Computed values

Compound	Symmetry	Method	ρ [g/cm3]	avg. NN distance rNN [angstrom]	Cell parameter a [angstrom]	Unit cell dimension b [angstrom]	c [angstrom]	Average nearest-neighbor distance around Ca (CN = 3) [angstrom]
Sr7CaNi4	P1	r2SCAN meta-GGA	3.385	2.742	7.942	7.943	8.168	2.946